First-principles data

Li2PtAg2 intermetallic (R-3m, no. 166) | rev-vdW-DF2 | volume per atom 15.3 Å³/atom
Pd2AgZn intermetallic (P4/mmm, no. 123) | DFT (r2SCAN) | E_form -0.38 eV atom⁻¹